DFT results

Task: estimate the PET-OMAD-S (machine-learned potential) result for HfBe7 (P-6m2) (remark: doubtful: the cell and its end members may not have kept one structure).
Answer: enthalpy of mixing ΔH_mix with respect to pure P63/mmc beryllium and P63/mmc hafnium 229.9 meV per atom